{"formula": "AgAu3Hg4Se4", "sg": "P-1", "xc": "DFT (PBEsol)", "remark": "doubtful: the gap is so narrow that the bands may be inverted", "hole mass (harmonic mean over directions) [m_e]": 0.170}
{"formula": "CdH3I3S", "sg": "P1", "xc": "rVV10", "remark": "doubtful", "hole mass (harmonic mean over directions) [m_e]": 1.016}
{"formula": "In6S3Se2Te", "sg": "Cm", "case": "ultrathin sheet, 1L", "xc": "rev-vdW-DF2", "hole mass (harmonic mean over directions) [m_e]": 0.277}
{"formula": "Pb5SnSe6", "sg": "Amm2", "case": "sheet, 2 layers", "xc": "r2SCAN+rVV10", "hole mass (harmonic mean over directions) [m_e]": 0.243}
{"formula": "Cd5Se3Te2", "sg": "Imm2", "xc": "DFT (PBEsol)", "remark": "doubtful: the gap is so narrow that the bands may be inverted", "hole mass (harmonic mean over directions) [m_e]": 0.108}
{"formula": "BiInS", "sg": "C2/m", "case": "ultrathin sheet, 3-layer slab", "xc": "r2SCAN+D3(BJ)", "hole mass (harmonic mean over directions) [m_e]": 0.187}
{"formula": "AgBSe2", "sg": "P-1", "xc": "rVV10", "hole mass (harmonic mean over directions) [m_e]": 0.388, "shear modulus (Hill average) [GPa]": 9.04, "Young's modulus (Hill average) [GPa]": 23.44, "Poisson's ratio (Hill average)": 0.297}
{"formula": "Ba2Cu2SSe2", "sg": "P-1", "xc": "DFT (PBEsol)", "remark": "doubtful: it relaxed to a cell whose proportions differ from the given one's by over 8%", "hole mass (harmonic mean over directions) [m_e]": 0.516}
{"formula": "As2BaCaCd", "sg": "Cmc2_1", "xc": "TASK", "hole mass (harmonic mean over directions) [m_e]": 0.345}
{"formula": "Cu2Sb2SeSTe2", "sg": "P2/m", "xc": "r2SCAN+D3(BJ)", "remark": "doubtful", "hole mass (harmonic mean over directions) [m_e]": 0.515}
{"formula": "AgCd2Ge2Li3Se6Te2", "sg": "P1", "xc": "DFT (PBEsol)", "hole mass (harmonic mean over directions) [m_e]": 0.332, "energy of mixing from Li2CdGeSe3Te and Ag2CdGeSe3Te in the Cm structure [meV/atom]": -0.989}
{"formula": "Be3Cd2MgSe6", "sg": "P1", "xc": "mTASK", "hole mass (harmonic mean over directions) [m_e]": 0.532}
{"formula": "AlGaTe2", "sg": "Cm", "xc": "DFT-LDA", "hole mass (harmonic mean over directions) [m_e]": 0.221, "energy of mixing from GaTe and AlTe in the R-3m structure [meV/atom]": -15.52}
{"formula": "As2Bi3Ca3PSSe2", "sg": "P1", "xc": "DFT (PBEsol)", "hole mass (harmonic mean over directions) [m_e]": 0.380, "shear modulus (Hill average) [GPa]": 34.39, "Young's modulus (Hill average) [GPa]": 85.73, "highest zone-centre vibration of the computed cell [cm⁻¹]": 243.6, "energy of mixing from Ca3Bi3As2PS3 and Ca3Bi3As2PSe3 in the Cm structure [meV/atom]": 2.472, "Poisson's ratio (Hill average)": 0.247}
{"formula": "AgLi5O4", "sg": "C2/m", "xc": "DFT (PBEsol)", "remark": "doubtful", "hole mass (harmonic mean over directions) [m_e]": 3.971}
{"formula": "Cu4O4S3SeY4", "sg": "I4mm", "xc": "DFT (PBEsol)", "hole mass (harmonic mean over directions) [m_e]": 0.679, "shear modulus (Hill average) [GPa]": 43.71, "Young's modulus (Hill average) [GPa]": 114.3, "highest zone-centre vibration of the computed cell [cm⁻¹]": 607.3, "energy of mixing from YCuOSe and YCuOS in the P4/nmm structure [meV/atom]": 1.648, "Poisson's ratio (Hill average)": 0.307}
{"formula": "Al10As8BiP", "sg": "P-4", "xc": "r2SCAN meta-GGA", "hole mass (harmonic mean over directions) [m_e]": 0.285, "energy of mixing from Al5As4Bi and Al5As4P in the I-4 structure [meV/atom]": 8.947}
{"formula": "MgZnGeO4", "sg": "Cm", "xc": "LAK", "remark": "doubtful", "hole mass (harmonic mean over directions) [m_e]": 2.590}
{"formula": "In3GaV4O16", "sg": "C2", "xc": "r2SCAN meta-GGA", "hole mass (harmonic mean over directions) [m_e]": 1.275, "energy of mixing from InVO4 and GaVO4 in the P2/c structure [meV/atom]": 11.81}
{"formula": "K4PbSnZn2", "sg": "Amm2", "xc": "r2SCAN meta-GGA", "hole mass (harmonic mean over directions) [m_e]": 0.768}
{"formula": "CdPbRb4SnZn", "sg": "Cm", "xc": "vdW-DF-cx", "remark": "doubtful: the gap is so narrow that the bands may be inverted", "hole mass (harmonic mean over directions) [m_e]": 1.002}
{"formula": "ordered Pt2AgSe1.5S1.5", "sg": "P3m1", "xc": "TPSS", "remark": "doubtful: the gap is so narrow that the bands may be inverted", "hole mass (harmonic mean over directions) [m_e]": 0.711}
{"formula": "Cd5S2Se3TeZn", "sg": "Pm", "xc": "DFT (PBEsol)", "hole mass (harmonic mean over directions) [m_e]": 0.179, "shear modulus (Hill average) [GPa]": 17.02, "Young's modulus (Hill average) [GPa]": 46.21, "highest zone-centre vibration of the computed cell [cm⁻¹]": 285.1, "energy of mixing from ZnCd5Se3Te3 and ZnCd5Se3S3 in the Pm structure [meV/atom]": 10.73, "Poisson's ratio (Hill average)": 0.358}
{"formula": "Al2As3In", "sg": "Cc", "xc": "r2SCAN+D4", "hole mass (harmonic mean over directions) [m_e]": 0.223}
{"formula": "BiGaO3", "sg": "Pnma", "xc": "PBEsol+D3(BJ)", "hole mass (harmonic mean over directions) [m_e]": 1.178}
{"formula": "ordered Mg0.4Cd0.5Hg0.1Te", "sg": "C222", "xc": "r2SCAN meta-GGA", "hole mass (harmonic mean over directions) [m_e]": 0.312, "energy of mixing from Mg2Cd3Te5 and Mg2Hg3Te5 in the I-4m2 structure [meV/atom]": 0.966}
{"formula": "HRhS2", "sg": "Pmn2_1", "xc": "TM", "hole mass (harmonic mean over directions) [m_e]": 0.920}
{"formula": "ordered Mg0.25Cd0.75Se0.25Te0.75", "sg": "P3m1", "xc": "DFT (PBEsol)", "hole mass (harmonic mean over directions) [m_e]": 0.223, "shear modulus (Hill average) [GPa]": 12.98, "Young's modulus (Hill average) [GPa]": 35.27, "elastic constant C11 [GPa]": 60.16, "elastic constant C12 [GPa]": 34.67}
{"formula": "CaPbBi2As2O12", "sg": "C2", "xc": "MS-PBEl", "hole mass (harmonic mean over directions) [m_e]": 0.823}
{"formula": "ordered CdSnP1.5As0.5", "sg": "C2", "xc": "r2SCAN+rVV10", "hole mass (harmonic mean over directions) [m_e]": 0.119}
{"formula": "ordered Cs2K0.5Na0.5As", "sg": "P-6m2", "xc": "MS1", "remark": "doubtful", "hole mass (harmonic mean over directions) [m_e]": 2.586}
{"formula": "ordered Al0.75Ga0.25Te0.25Se0.25S0.5", "sg": "Pm", "xc": "DFT-LDA", "hole mass (harmonic mean over directions) [m_e]": 0.750}